{"formula": "OH-terminated amorphous SiO₂ (4.1 OH nm⁻²)", "case": "C atom (in C8H18MoN2; bonded to N and 3 C; C-N 1.44 Å, C-C 1.53 Å) of the adsorbed product of the step O-H* + O-Mo(NtBu)2(NMe2)* → (O)2Mo(NtBu)2* + HNMe2 (earlier: Mo(NtBu)2(NMe2)2 binds at O-H and loses NMe2 as HNMe2), coverage 0.69 per nm²", "xc": "r²SCAN ΔSCF on r²SCAN+rVV10 geometries", "remark": "not checked against measurements; one small patch, and a learned potential made the glass; the surface is metastable, as it has a lower form; the product may have lower forms", "core-level C 1s binding-energy shift (relative to C bonded to N and 3 C in gaseous Mo(NtBu)2(NMe2)2) [eV]": 0.73, "initial-state part of the C 1s shift (relative to C bonded to N and 3 C in gaseous Mo(NtBu)2(NMe2)2) [eV]": 1.15, "final-state (screening) part of the C 1s shift (relative to C bonded to N and 3 C in gaseous Mo(NtBu)2(NMe2)2) [eV]": -0.42}
{"formula": "uncovered (110) face of molybdenum", "case": "C atom (in CF; bonded to F, and to 4 Mo of the surface) of reacted CF2 (split into CF (on Mo) and F (on Mo)), coverage 0.89 per nm²", "xc": "PBEsol ΔSCF on r²SCAN+rVV10 geometries", "remark": "not checked against measurements; other products may be lower", "XPS chemical shift of C 1s vs. C bonded to 2 F in CF₂(g) (adsorbate-free surface work function added) [eV]": -8.73}